crystal	symmetry	theory	result
Ru2InBa3O9	P-3m1	DFT-r2SCAN	field gradient Vzz (In) -0.77 ×10²¹ V/m²; field gradient's asymmetry (In) 0.00; quadrupole coupling size (In) 14.3 MHz; highest NQR line (In) 2.39 MHz
CuPd10Mg6	P-31m	DFT-r2SCAN	field gradient Vzz (Mg) 0.58 ×10²¹ V/m²; field gradient's asymmetry (Mg) 0.21; quadrupole coupling size (Mg) 2.79 MHz; highest NQR line (Mg) 0.831 MHz; field gradient Vzz (Cu) -0.28 ×10²¹ V/m²; field gradient's asymmetry (Cu) 0.00
Ca2FeNi3As4	P-4m2	DFT-r2SCAN	field gradient Vzz (Ca) 0.46 ×10²¹ V/m²; field gradient's asymmetry (Ca) 0.05; quadrupole coupling size (Ca) 0.458 MHz; highest NQR line (Ca) 0.098 MHz; field gradient Vzz (Fe) -1.14 ×10²¹ V/m²; field gradient's asymmetry (Fe) 0.00
TiMo4	R-3m	DFT-r2SCAN	field gradient Vzz (Ti) 0.20 ×10²¹ V/m²; field gradient's asymmetry (Ti) 0.00; quadrupole coupling size (Ti) 1.20 MHz; highest NQR line (Ti) 0.258 MHz
Zn5Pd4Y2	Fmmm	DFT-r2SCAN	field gradient Vzz (Y) 12.7 ×10²¹ V/m²; field gradient's asymmetry (Y) 0.01; field gradient Vzz (Pd) -1.43 ×10²¹ V/m²; field gradient's asymmetry (Pd) 0.08; quadrupole coupling size (Pd) 22.8 MHz; highest NQR line (Pd) 6.82 MHz
IrCa3O6	R-3	DFT-r2SCAN	field gradient Vzz (Ca) -1.80 ×10²¹ V/m²; field gradient's asymmetry (Ca) 0.13; quadrupole coupling size (Ca) 1.77 MHz; highest NQR line (Ca) 0.379 MHz
MnPbLi4O6	C2	r²SCAN+U	field gradient Vzz (Pb) 11.8 ×10²¹ V/m²; field gradient's asymmetry (Pb) 0.04; field gradient Vzz (Mn) -0.52 ×10²¹ V/m²; field gradient's asymmetry (Mn) 0.47; quadrupole coupling size (Mn) 4.12 MHz; highest NQR line (Mn) 1.19 MHz
Zr5Co2Ga	I4/mcm	DFT-r2SCAN	field gradient Vzz (Co) 4.08 ×10²¹ V/m²; field gradient's asymmetry (Co) 0.71; quadrupole coupling size (Co) 41.5 MHz; highest NQR line (Co) 8.42 MHz; field gradient Vzz (Ga) -5.38 ×10²¹ V/m²; field gradient's asymmetry (Ga) 0.01
Ni2ScYB2C2	P4mm	DFT-r2SCAN	field gradient Vzz (Y) 5.15 ×10²¹ V/m²; field gradient's asymmetry (Y) 0.00; field gradient Vzz (Sc) 0.47 ×10²¹ V/m²; field gradient's asymmetry (Sc) 0.00; quadrupole coupling size (Sc) 2.49 MHz; highest NQR line (Sc) 0.533 MHz
Ir3RhY4	P4/mmm	DFT-r2SCAN	field gradient Vzz (Y) -1.48 ×10²¹ V/m²; field gradient's asymmetry (Y) 0.42; field gradient Vzz (Rh) -1.76 ×10²¹ V/m²; field gradient's asymmetry (Rh) 0.00
ordered Hf0.5Zr0.5Si2	Amm2	DFT-r2SCAN	field gradient Vzz (Hf) 2.22 ×10²¹ V/m²; field gradient's asymmetry (Hf) 0.01; quadrupole coupling size (Hf) 181 MHz; highest NQR line (Hf) 38.7 MHz; field gradient Vzz (Zr) -1.11 ×10²¹ V/m²; field gradient's asymmetry (Zr) 0.06
CaPa(PO4)2	P-1	DFT-r2SCAN	field gradient Vzz (Ca) 2.00 ×10²¹ V/m²; field gradient's asymmetry (Ca) 0.38; quadrupole coupling size (Ca) 1.98 MHz; highest NQR line (Ca) 0.418 MHz